Li on W's site in 2H-WS2 (space group P63/mmc) was studied in HSE06 (remark: a less sure level), where its zero phonon line (hole capture at charge -2) equals 1.00 eV, its relaxation energy (hole capture at charge -2) equals 0.04 eV, its emission peak if radiative (hole capture at charge -2) equals 0.96 eV and its emission width at 300 K (hole capture at charge -2) equals 0.10 eV. Within HSE06, interstitial N in zinc-blende ZnSe (space group F-43m) (remark: a lower state may be missing; this method missed its lab check on levels) is found to have a zero phonon line (electron capture at charge +1) of 1.77 eV, a relaxation energy (electron capture at charge +1) of 0.57 eV, a mean phonon energy (electron capture at charge +1) of 55 meV, a classical barrier to nonradiative capture (electron capture at charge +1) of 0.63 eV, an emission peak if radiative (electron capture at charge +1) of 1.20 eV and an emission width at 300 K (electron capture at charge +1) of 0.47 eV. Within DD-RSH-CAM, Mn on Si's site in β-Si3N4 (space group P63/m) (remark: this method missed its lab check on levels) is found to have a zero phonon line (electron capture at charge -1) of 3.86 eV, a relaxation energy (electron capture at charge -1) of 0.90 eV, a mean phonon energy (electron capture at charge -1) of 111 meV, a lower bound on the Huang Rhys factor (electron capture at charge -1) of 8.1, a classical barrier to nonradiative capture (electron capture at charge -1) of 2.45 eV and an emission peak if radiative (electron capture at charge -1) of 2.96 eV. Ca on Al's site in InAl7N8 (space group Cm) (an ordered alloy, on the 2a site with 4 N neighbours at a mean 1.91 Å) was studied in DD-RSH-CAM (remark: this method missed its lab check on levels), where its zero phonon line (electron capture at charge 0) equals 3.78 eV, its relaxation energy (electron capture at charge 0) equals 0.76 eV, its mean phonon energy (electron capture at charge 0) equals 68 meV, its lower bound on the Huang Rhys factor (electron capture at charge 0) equals 11.1, its classical barrier to nonradiative capture (electron capture at charge 0) equals 3.00 eV and its emission peak if radiative (electron capture at charge 0) equals 3.02 eV. Within HSE06, zinc replacing lithium (Zn<sub>Li</sub>) in ferroelectric NbLiO<sub>3</sub> (space group #161) (remark: this method missed its lab check on levels) is found to have a zero phonon line (hole capture at charge 0) of 4.71 eV, a relaxation energy (hole capture at charge 0) of 0.73 eV, a mean phonon energy (hole capture at charge 0) of 81 meV, a lower bound on the Huang Rhys factor (hole capture at charge 0) of 9.1, a classical barrier to nonradiative capture (hole capture at charge 0) of 5.38 eV and an emission peak if radiative (hole capture at charge 0) of 3.97 eV. Within r²SCAN with HSE06 band edges, carbon replacing oxygen (C<sub>O</sub>) in monoclinic ordered Hf<sub>0.5</sub>Zr<sub>0.5</sub>O<sub>2</sub> (space group #4) (chemically ordered alloy, host site 2a with 2 Zr/2 Hf/4 O coordination, d<sub>avg</sub> = 2.38 Å) is found to have a zero phonon line (hole capture at charge +2) of 2.87 eV, a relaxation energy (hole capture at charge +2) of 1.31 eV, a mean phonon energy (hole capture at charge +2) of 59 meV, a classical barrier to nonradiative capture (hole capture at charge +2) of 0.46 eV and an emission width at 300 K (hole capture at charge +2) of 0.73 eV. Within DD-RSH-CAM, nickel replacing magnesium (Ni<sub>Mg</sub>) in B1 MgO (remark: this method missed its lab check on levels) is found to have a zero phonon line (electron capture at charge +1) of 6.70 eV, a relaxation energy (electron capture at charge +1) of 1.37 eV, a mean phonon energy (electron capture at charge +1) of 78 meV, a lower bound on the Huang Rhys factor (electron capture at charge +1) of 17.5, a classical barrier to nonradiative capture (electron capture at charge +1) of 5.19 eV and an emission peak if radiative (electron capture at charge +1) of 5.33 eV. Silicon replacing selenium (Si<sub>Se</sub>) in 2H-MoSe<sub>2</sub> was studied in r²SCAN+rVV10 with HSE06 band edges, where its zero phonon line (electron capture at charge 0) equals 0.81 eV.